Calculated properties

HSE06 predicts that ZrCdRb2O4 (I-4) has a computed band gap of 4.19 eV.
HSE06 gives CuNa2KO2 (I4/mmm) a computed band gap of 3.28 eV.